Task: estimate the r2SCAN+rVV10 result for Ti (0001) on a Bi (0001) substrate.
Answer: work of interfacial separation 1.81 J/m^2, minimum interfacial distance 2.68 Å and interfacial contact potential 0.522 eV

Q: What does r2SCAN+rVV10 give for MgAg (111) on a Nb$_{4}$AlC$_{3}$ (0001) substrate?
A: The work of interfacial separation is 2.75 J/m^2, the minimum interfacial distance is 2.67 Å and the interfacial contact potential is -0.671 eV.

Task: estimate the r2SCAN+rVV10 with HSE06 band edges result for Fm-3m Au(100) on P4/nmm LaOBr(001) (remark: this method failed a lab check: a barrier's change between two metals on one substrate).
Answer: barrier height Φ$_{Bn}$ 1.76 eV and barrier height Φ$_{Bp}$ 3.26 eV

Q: What does r2SCAN+rVV10 give for AlGaAs$_{2}$ (001) [zincblende (100)] on a cubic ZnS (110) substrate?
A: The work of interfacial separation is 0.518 J/m^2, the minimum interfacial distance is 2.27 Å and the interface dipole potential is -0.429 eV.

Q: What does r2SCAN+rVV10 give for Al (100) on a RuSb$_{2}$ (010) substrate, fit 4 (remark: this method failed a lab check: work of separation)?
A: The work of interfacial separation is 1.53 J/m^2.

Task: estimate the r2SCAN+rVV10 result for Bi$_{2}$Te$_{3}$ (0001) on a MgB$_{4}$ (100) substrate.
Answer: work of interfacial separation 0.405 J/m^2 and minimum interfacial distance 2.90 Å

Q: What does r2SCAN+rVV10 with HSE06 band edges give for La$_{2}$Si$_{2}$O$_{7}$ (011) deposited on Cu$_{3}$NbSe$_{4}$ (110)?
A: The valence band offset (La$_{2}$Si$_{2}$O$_{7}$ relative to Cu$_{3}$NbSe$_{4}$) is -1.40 eV and the conduction band offset (La$_{2}$Si$_{2}$O$_{7}$ relative to Cu$_{3}$NbSe$_{4}$) is 3.40 eV.

Task: estimate the r2SCAN+rVV10 result for CsPbF$_{3}$ (110) on a trigonal SiO$_{2}$ (01$\bar{1}$1) substrate.
Answer: work of interfacial separation 1.05 J/m^2, minimum interfacial distance 1.61 Å and interface dipole potential -0.929 eV

Q: What does r2SCAN+rVV10 give for ZrN (100) on an AlF$_{3}$ (10$\bar{1}$4) substrate?
A: The minimum interfacial distance is 2.20 Å and the interface dipole potential is -3.35 eV.

Task: estimate the r2SCAN+rVV10 with HSE06 band edges result for the Nb$_{2}$AlC (0001)/Ga$_{2}$S$_{3}$ (010) interface (remark: this method failed a lab check: a barrier's change between two metals on one substrate).
Answer: barrier height Φ$_{Bn}$ 1.76 eV and barrier height Φ$_{Bp}$ 1.21 eV

Q: What does r2SCAN+rVV10 give for LuRh$_{2}$ (100) on an YP (100) substrate?
A: The work of interfacial separation is 2.32 J/m^2, the minimum interfacial distance is 2.29 Å and the interfacial contact potential is 0.472 eV.

Q: What does TASK give for 2H-ScCuO$_{2}$?
A: The excess of the minimum direct energy gap over E$_{g}$ (DFT, TASK functional) is 0.01 eV.

Task: estimate the r2SCAN+rVV10 result for Tl (0001) deposited on Mo$_{2}$C (110) (ζ-Fe2N type).
Answer: work of separation (WoS) 2.07 J/m^2, work of adhesion W$_{ad}$ (at most 2γ_metal) 0.938 J/m^2, wetting angle θ 0 deg and equilibrium interface separation d$_{eq}$ 1.89 Å

Task: estimate the r2SCAN+rVV10 result for CaGeN$_{2}$ (110) on a LuTaO$_{4}$ (010) substrate.
Answer: work of interfacial separation 1.29 J/m^2, minimum interfacial distance 2.15 Å and interface dipole potential -1.01 eV

Q: What does r2SCAN+rVV10 give for Au (111) on a Ti$_{3}$SiC$_{2}$ (0001) substrate?
A: The work of interfacial separation is 4.30 J/m^2, the minimum interfacial distance is 2.62 Å and the interfacial contact potential is 0.397 eV.

Task: estimate the r2SCAN+rVV10 result for Ag (110) on a hexagonal MoTe$_{2}$ (0001) substrate, fit 2 (remark: this method failed a lab check: work of separation).
Answer: work of interfacial separation 0.834 J/m^2

Q: What does r2SCAN meta-GGA give for a Bi/AlP (001) stack?
A: The interfacial energy γ is 0.991 J/m^2.

Q: What does r2SCAN+rVV10 with HSE06 band edges give for rhombohedral InSe (0001) deposited on Cs$_{2}$P$_{3}$ (111)?
A: The valence band offset (InSe relative to Cs$_{2}$P$_{3}$) is -1.25 eV and the conduction band offset (InSe relative to Cs$_{2}$P$_{3}$) is -1.52 eV.

Q: What does r2SCAN+rVV10 give for ZrB$_{2}$ (10$\bar{1}$1) on a CaSO$_{4}$ (001) substrate (remark: this method failed a lab check: work of separation)?
A: The work of interfacial separation is 0.700 J/m^2.

Q: What does r2SCAN with HSE06 band edges give for the IrLa/a-ZrO$_{2}$ interface (remark: a learned potential made the glass; doubtful)?
A: The barrier height Φ$_{Bp}$ is 4.30 eV.

Task: estimate the r2SCAN+rVV10 with HSE06 band edges result for HfO$_{2}$ (010) [Pbca] deposited on ferroelectric orthorhombic ZrO$_{2}$ (100).
Answer: valence band offset (HfO$_{2}$ relative to ZrO$_{2}$) -0.289 eV and conduction band offset (HfO$_{2}$ relative to ZrO$_{2}$) 0.220 eV

Q: What does r2SCAN+rVV10 give for NbAu$_{2}$ (10$\bar{1}$0) on a GdVO$_{4}$ (100) substrate (remark: this method failed a lab check: work of separation)?
A: The work of interfacial separation is 2.04 J/m^2.

Q: What does HSE06 + SOC give for AlAs/Al0.125Ga0.875As on GaAs(001)?
A: The conduction band offset (Al$_{0.125}$Ga$_{0.875}$As relative to AlAs) is -0.0178 eV, the valence band offset (AlAs relative to Al$_{0.125}$Ga$_{0.875}$As) is -0.515 eV, the calculated band gap of AlAs is 1.97 eV and the calculated band gap of Al$_{0.125}$Ga$_{0.875}$As is 1.44 eV.

Task: estimate the r2SCAN+rVV10 result for 1L-SnSe/1L-SnS.
Answer: interlayer binding energy 22.4 meV/Å², interface spacing 3.24 Å and interface dipole energy 0.0250 eV

Q: What does r2SCAN+rVV10 with HSE06 band edges give for Fm-3m Mg2Si(110) on P4/nmm BaHCl(001)?
A: The valence band offset (Mg$_{2}$Si relative to BaHCl) is 3.43 eV and the conduction band offset (Mg$_{2}$Si relative to BaHCl) is -0.470 eV.

Q: What does r2SCAN+rVV10 with HSE06 band edges give for the YAg (100)/LaOS (110) interface (remark: this method failed a lab check: a barrier's change between two metals on one substrate)?
A: The barrier height Φ$_{Bn}$ is 0.687 eV and the barrier height Φ$_{Bp}$ is 1.83 eV.

Task: estimate the r2SCAN+rVV10 result for Nb$_{3}$Si$_{2}$ (100) on a Cu$_{2}$CdSiSe$_{4}$ (110) substrate.
Answer: minimum interfacial distance 2.25 Å and interface dipole potential -0.971 eV

Task: estimate the r2SCAN+rVV10 result for AuSn (0001) on a Ti$_{3}$O (0001) substrate.
Answer: work of interfacial separation 2.92 J/m^2, minimum interfacial distance 2.58 Å and interfacial contact potential -0.398 eV

Task: estimate the r2SCAN+rVV10 with HSE06 band edges result for 1L-MoS$_{2}$/1L-CdPSe$_{3}$.
Answer: conduction band offset (MoS$_{2}$ relative to CdPSe$_{3}$) -0.280 eV

Task: estimate the r2SCAN+rVV10 result for R-3m Sr3P2O8(01-12) on R-3c LaAlO3(10-14), fit 3.
Answer: work of interfacial separation 1.52 J/m^2, minimum interfacial distance 2.44 Å and interface dipole potential -0.732 eV

Task: estimate the r2SCAN meta-GGA result for a Mo/CdSe (0001) stack.
Answer: interfacial energy γ 1.17 J/m^2

Q: What does r2SCAN+rVV10 give for Im-3m Cr(100) on P42/mnm GeO2(100)?
A: The minimum interfacial distance is 1.94 Å and the interface dipole potential is -1.70 eV.